Q: What does DFT-PBEsol give for FHMg4N2 (Imma, No. 74)?
A: The median optical transition energy is 6.203 eV.

Task: estimate the HSE12s+SOC result for a slab cut parallel to the (11-20) plane of CaLa2P (about 8 Å thick (on the ordered crystal's own axes), with Sr for the outermost Ca).
Answer: work function Φ 2.7 eV